DFT results

crystal & space group & case & theory & result \\
\hline
Zr2PtSi2Ge & - & (100) film, about 8 Å thick (on the ordered crystal's own axes), with Ti for the outermost Ge & DFT-PBEsol & average nearest-neighbor distance 2.546 Å; z$_{max}$ − z$_{min}$ of the atomic positions 6.468 Å; nearest-neighbour distance from a substitution site to the rest of the slab 2.548 Å \\
(110) Zr$_{3}$PdZn$_{2}$ surface & P4/mmm & t$_{film}$ = 9.4 Å & DFT-r2SCAN & average nearest-neighbor distance 2.804 Å; film thickness (nucleus to nucleus) 7.177 Å; shortest interatomic distance 2.742 Å \\